Simulation summary

SnWO₅ (tin tungsten oxide) [Pm, no. 6], biaxial ε∥ = +1.5%, (001) plane / PBEsol (remark: doubtful: the gap is so narrow that the bands may be inverted) / orientationally averaged effective hole mass (harmonic average) 2.132 m_e
fluorite CaF₂, biaxial ε∥ = +0.5%, (111) plane / AM05 / orientationally averaged effective hole mass (harmonic average) 1.957 m_e / energy difference ΔE with respect to the unstrained lattice 0.100 meV per atom / mean in-plane normal stress in the tension-positive convention 0.619 GPa
LaLuAl₂O₆ (lanthanum lutetium aluminum oxide) [I4̄2m, no. 121], at a pressure of 1.5 GPa / r2SCAN+D3(BJ) / orientationally averaged effective hole mass (harmonic average) 1.128 m_e
CdZn₅S₆ (cadmium zinc sulfide) [R3m, no. 160], +2% [0001] uniaxial strain, lateral dimensions fixed / PBEsol / orientationally averaged effective hole mass (harmonic average) 0.538 m_e / energy difference ΔE with respect to the unstrained lattice 3.120 meV per atom / uniaxial stress (tension positive) 2.699 GPa